rhombohedral RbCrSe<sub>2</sub> (rubidium chromium selenide) (R-3m, #166), FM configuration
functional: PBEsol+SOC
largest atomic spin magnetic moment: 2.998 μ_B
largest magnitude of the atomic orbital moment μ<sub>L</sub>: 0.002 μ_B

rhombohedral CaNi<sub>4</sub>O<sub>8</sub> (calcium nickel oxide) (R-3m, #166)
functional: r2SCAN meta-GGA
largest atomic spin magnetic moment: 1.647 μ_B

monoclinic C<sub>14</sub>H<sub>24</sub>CoN<sub>2</sub>O<sub>15</sub>As<sub>4</sub> (C2/c, #15)
functional: TASK
largest atomic spin magnetic moment: 2.746 μ_B

monoclinic VHf<sub>2</sub>SeS<sub>5</sub> (Cm, #8)
functional: r2SCAN+rVV10
largest atomic spin magnetic moment: 1.179 μ_B

orthorhombic AgCuNiO<sub>2</sub> (silver copper nickel oxide) (Pnma, #62)
functional: r2SCAN meta-GGA
largest atomic spin magnetic moment: 0.940 μ_B

rhombohedral AlCuF<sub>6</sub> (aluminum copper fluoride) (R-3, #148)
functional: r2SCAN meta-GGA
largest atomic spin magnetic moment: 1.205 μ_B

MgV2ZrO6 (R3), spins alternating (10-10) planes
functional: r2SCAN meta-GGA
largest atomic spin magnetic moment: 1.793 μ_B
energy relative to the ferromagnetically initialized configuration: -3.71 meV per V atom

rhombohedral RbFeF<sub>6</sub> (rubidium iron fluoride) (R-3m, #166), up-up-down spin configuration
functional: EV93
largest atomic spin magnetic moment: 2.382 μ_B